Calculated properties

Li8CdGa2 (R-3m, no. 166)
functional: r2SCAN
average Bader volume per Li atom: 4.0 Å^3
average Bader volume per Cd atom: 56.6 Å^3
average Bader volume per Ga atom: 46.8 Å^3

Rb4FeTeCl12 (P4/mmm, no. 123)
functional: r2SCAN+U+rVV10
Drude plasma energy ħΩ_p: 0.52 eV
root mean square (RMS) electron velocity on the Fermi surface: 0.99 ×10⁵ m/s
electrical resistivity times electron MFP: 197 ×10⁻¹⁶ Ω m²
ωp,min: 0.19 eV
maximum plasma energy ħω_p: 0.62 eV
ρλ product along the best axis: 140 ×10⁻¹⁶ Ω m²